First-principles data

When V3B4 [Immm] is calculated with r2SCAN, the absorptive part of the interband relative permittivity at 3 eV is 16 and the absorptive part of the interband relative permittivity at 5 eV is 9.3.

We ran r2SCAN on SrAu2P [I-4m2] and found that its absorptive part of the interband relative permittivity at 0.5 eV is 9.3, its absorptive part of the interband relative permittivity at 0.75 eV is 5.5, its absorptive part of the interband relative permittivity at 1 eV is 3.6, its absorptive part of the interband relative permittivity at 1.25 eV is 3.3, its absorptive part of the interband relative permittivity at 1.5 eV is 4.5 and its absorptive part of the interband relative permittivity at 2 eV is 4.5.

We ran r²SCAN+U on Tl2UI4Br2 [C2/m] and found that its average volume per atom is 42 Å^3/atom.

When RbHgSnTe3 [Cmcm] is calculated with r²SCAN+rVV10, the formation energy from the elements is -0.5 eV atom⁻¹.